Simulation summary

1. clean (110) surface of copper, tricarbonyl(trimethylenemethane)ruthenium adsorbed, surface cell area 1.08 nm²: r2SCAN+rVV10 (remark: the adsorbed molecule has a nearly broken bond) shortest distance from the molecule's C to the surface's Cu 2.01 Å, shortest distance from the molecule's Ru to the surface's Cu 2.57 Å, largest relative Ru–C bond length change (elongation) in the adsorbed molecule 61 %, net charge of the adsorbed molecule by Bader charge analysis -0.92 e